Computed values

| compound | symmetry | case | method | remark | result |
|---|---|---|---|---|---|
| tetragonal PtAu2 intermetallic | I4/mmm | Ni-on-Pt substitution (Ni(Pt)), substituted fraction x = 1/9 | optB88-vdW | - | N(E) within ~0.4 eV of E_F 0.570 states/eV per atom |
| orthorhombic WIr2Co intermetallic | Amm2 | Cu-on-Ir substitution (Cu(Ir)) (site 3 of 3), substituted fraction x = 1/16 | PBEsol | - | N(E) within ~0.4 eV of E_F 0.708 states/eV per atom; DOS spin polarization near E_F 0.52 %; maximum local spin moment 0.560 μB |
| Y3NiIn5 | P-62m | (10-10) surface, 6.4 Å film | PBEsol+DMFT | - | calculated energy gap 0.0 eV |
| zinc-blende InSb | F-43m | Pd substituting for In, 1 in 16 | LDA | doubtful | total magnetization of the cell 0.004 μB; maximum local spin moment 0.000 μB |
| tetragonal calcium yttrium palladium germanide CaYPd5Ge2 | P4/mmm | As-on-Ge substitution (As(Ge)), substituted fraction x = 1/8 | PBEsol | - | N(E) within ~0.4 eV of E_F 0.457 states/eV per atom |
| tetragonal tantalum titanium carbide TaTi4C5(001) | I4/m | 4.3 Å thick layer | PBEsol | - | N(E) within ~0.2 eV of E_F 0.301 states/eV per atom |
| ZnO | F-43m | H substituting for O, 1 in 16 | LAK | doubtful: it includes the strain energy of another functional's geometry | energy of substitution 4.9 eV |
| orthorhombic Hf6Fe5Ni intermetallic | Immm | neutral Hf-on-Fe antisite defect (Hf(Fe)) (site 2 of 3), 24 atoms per supercell | AM05 | - | N(E) within ~0.4 eV of E_F 0.886 states/eV per atom |
| orthorhombic CaAl4 intermetallic | Fmmm | - | r2SCAN | - | N(E) within ~0.4 eV of E_F 0.302 states/eV per atom |
| tetragonal beryllium mercury sulfide BeHgS2 | I-42d | - | HSE06 | - | ΔH_f -0.7 eV per atom |
| monoclinic barium copper chromium telluride BaCuCrTe3(010) | P21/m | 6.3 Å thick layer | HISS | doubtful: the k-points may have missed a band edge, or a crossing of bands | ionization potential 4.3 eV |
| rhombohedral Sr2RhGa intermetallic | R3m | (11-20) facet, 8.6 Å thick layer | HSE06 | - | calculated energy gap 0.0 eV |